amorphous ternary oxide containing gallium and zinc in a mole ratio of 1 to 2, O atom (bonded to 3 Zn; 3.07 Å from the defect) at interstitial H (charge -1; as H on metal; nearest metals Zn at 1.7 Å, Zn at 1.8 Å, Zn at 2.7 Å, Zn at 3.0 Å and Zn at 3.3 Å) | LAK on r²SCAN geometries (remark: such values missed their lab check; a learned potential made the glass; usually not the lowest form at this charge; includes a lasting rearrangement of the glass) | quadrupole coupling C_Q of ¹⁷O: 4.50 MHz
amorphous ternary oxide containing indium and gallium in a mole ratio of 2 to 1, O atom (bonded to 3 In at 2.11 to 2.18 Å), defect-free, quenched sample 7 | r²SCAN (remark: such values missed their lab check; a learned potential made the glass) | quadrupole coupling C_Q of ¹⁷O: 6.00 MHz | field-gradient asymmetry η: 0.63
amorphous ternary oxide containing gallium and zinc in a mole ratio of 2 to 1, O atom (bonded to 3 Ga; 2.47 Å from the defect) at interstitial H (charge -1; as H on metal; nearest metals Ga at 1.6 Å, Zn at 1.8 Å, Ga at 2.9 Å, Ga at 3.2 Å and Zn at 3.2 Å) | HSE06 on r²SCAN geometries (remark: such values missed their lab check; a learned potential made the glass; usually not the lowest form at this charge) | quadrupole coupling C_Q of ¹⁷O: -4.69 MHz
amorphous In-Ga-Zn-O (In:Ga:Zn = 1:3:6), O atom (bonded to 4 Zn; 3.88 Å from the defect) at an O vacancy holding one H (charge -1; as H on metal; the missing O was bonded to 1 Ga and 2 Zn; nearest metals Ga at 1.8 Å, Zn at 1.9 Å, Zn at 2.5 Å, Ga at 2.9 Å and Zn at 3.4 Å) | HSE06 on r²SCAN geometries (remark: such values missed their lab check; a learned potential made the glass; it may ionize in a larger cell; metals trap two of the electrons, and in HSE06 such forms are almost never as stable as charge +1) | quadrupole coupling C_Q of ¹⁷O: 2.41 MHz
amorphous In-Ga-Zn-O (In:Ga:Zn = 1:2:1), O atom (bonded to 1 In, 1 Ga and 1 Zn at 1.86 to 2.17 Å), defect-free, quenched sample 7 | r²SCAN (remark: such values missed their lab check; a learned potential made the glass) | quadrupole coupling C_Q of ¹⁷O: 5.20 MHz | field-gradient asymmetry η: 0.13
amorphous Ga-Zn oxide (Ga:Zn = 1:1), O atom (bonded to 1 Ga and 2 Zn; 2.78 Å from the defect) at interstitial H (charge -1; as H on metal; nearest metals Zn at 1.6 Å, Zn at 1.8 Å, Ga at 2.8 Å, Zn at 2.9 Å and Zn at 2.9 Å) | LAK on r²SCAN geometries (remark: such values missed their lab check; a learned potential made the glass; usually not the lowest form at this charge) | quadrupole coupling C_Q of ¹⁷O: 5.26 MHz
amorphous In-Ga-Zn oxide (In:Ga:Zn = 2:1:1), O atom (bonded to 1 In, 1 Ga and 1 Zn; to 1 In, 1 Ga and 2 Zn without the defect; 2.63 Å from the defect) at an O vacancy (charge +2; the missing O was bonded to 3 In and 1 Zn; nearest metals In at 2.2 Å, In at 2.4 Å, In at 2.4 Å, Zn at 2.9 Å and Ga at 3.5 Å) | r²SCAN (remark: such values missed their lab check; a learned potential made the glass; includes a lasting rearrangement of the glass) | quadrupole coupling C_Q of ¹⁷O: 5.21 MHz | field-gradient asymmetry η: 0.06
amorphous In-Ga-Zn-O (In:Ga:Zn = 2:3:1), O atom (bonded to 3 In and 1 Ga; 3.68 Å from the defect) at interstitial H (charge -1; as H on metal; nearest metals Ga at 1.9 Å, In at 1.9 Å, Ga at 3.0 Å, Ga at 3.2 Å and Ga at 3.3 Å) | LAK on r²SCAN geometries (remark: such values missed their lab check; a learned potential made the glass; usually not the lowest form at this charge; the sign means little, as η is near 1) | quadrupole coupling C_Q of ¹⁷O: -3.32 MHz
amorphous ternary oxide containing indium and zinc in a mole ratio of 2 to 1, O atom (bonded to 1 In and 3 Zn at 1.92 to 2.14 Å), defect-free, quenched sample 6 | HSE06 on r²SCAN geometries (remark: such values missed their lab check; a learned potential made the glass) | quadrupole coupling C_Q of ¹⁷O: 4.20 MHz
amorphous ternary oxide containing indium and zinc in a mole ratio of 1 to 5, O atom (bonded to 1 In and 2 Zn at 1.91 to 2.02 Å), defect-free, quenched sample 6 | r²SCAN (remark: such values missed their lab check; a learned potential made the glass) | quadrupole coupling C_Q of ¹⁷O: 4.55 MHz | field-gradient asymmetry η: 0.12
amorphous ternary oxide containing gallium and zinc in a mole ratio of 1 to 5, O atom (bonded to 1 Ga and 3 Zn; 3.99 Å from the defect) at an O vacancy (charge 0; the missing O was bonded to 1 Ga and 3 Zn; nearest metals Ga at 1.5 Å, Zn at 1.6 Å, Zn at 2.7 Å, Zn at 2.8 Å and Zn at 3.1 Å) | LAK on r²SCAN geometries (remark: such values missed their lab check; a learned potential made the glass) | quadrupole coupling C_Q of ¹⁷O: 2.57 MHz
amorphous In-Ga oxide (In:Ga = 1:1), O atom (bonded to 4 In; to 3 In without the defect; 2.80 Å from the defect) at an O vacancy holding one H (charge +1; as H on metal; the missing O was bonded to 3 In and 1 Ga; nearest metals In at 2.5 Å, In at 2.5 Å, In at 2.7 Å, Ga at 2.7 Å and In at 3.0 Å) | LAK on r²SCAN geometries (remark: such values missed their lab check; a learned potential made the glass; includes a lasting rearrangement of the glass; the sign means little, as η is near 1) | quadrupole coupling C_Q of ¹⁷O: -2.59 MHz
amorphous ternary oxide containing indium and gallium in a mole ratio of 1 to 2, O atom (bonded to 3 Ga; to 1 In and 2 Ga without the defect; 2.58 Å from the defect) at an O vacancy (charge +2; the missing O was bonded to 1 In and 2 Ga; nearest metals Ga at 2.1 Å, Ga at 2.4 Å, Ga at 2.8 Å, In at 3.2 Å and Ga at 3.4 Å) | LAK on r²SCAN geometries (remark: such values missed their lab check; a learned potential made the glass; includes a lasting rearrangement of the glass) | quadrupole coupling C_Q of ¹⁷O: 5.97 MHz
amorphous In-Ga-Zn-O (In:Ga:Zn = 2:1:3), O atom (bonded to 2 In, 1 Ga and 1 Zn; 2.83 Å from the defect) at an O vacancy holding one H (charge +1; as H on metal; the missing O was bonded to 2 In and 1 Ga; nearest metals In at 2.1 Å, In at 2.3 Å, Ga at 2.7 Å, Zn at 3.0 Å and Ga at 3.2 Å) | LAK on r²SCAN geometries (remark: such values missed their lab check; a learned potential made the glass; includes a lasting rearrangement of the glass) | quadrupole coupling C_Q of ¹⁷O: -3.25 MHz
amorphous phase of InGaZnO<sub>4</sub> (270 K/ps quench), O atom (bonded to 3 In and 1 Zn; 3.42 Å from the defect) at an O vacancy (charge +2; the missing O was bonded to 1 In and 2 Ga; nearest metals Ga at 2.0 Å, In at 2.1 Å, In at 2.8 Å, Ga at 3.0 Å and Ga at 3.1 Å) | HSE06 on r²SCAN geometries (remark: such values missed their lab check; a learned potential made the glass) | quadrupole coupling C_Q of ¹⁷O: -1.11 MHz
amorphous In-Ga-Zn oxide (In:Ga:Zn = 1:4:1), O atom (bonded to 2 Ga and 1 Zn; 3.50 Å from the defect) at interstitial H (charge -1; as H on metal; nearest metals Ga at 1.6 Å, Zn at 2.4 Å, Ga at 2.8 Å, Zn at 2.9 Å and Ga at 3.0 Å) | LAK on r²SCAN geometries (remark: such values missed their lab check; a learned potential made the glass; usually not the lowest form at this charge) | quadrupole coupling C_Q of ¹⁷O: 5.16 MHz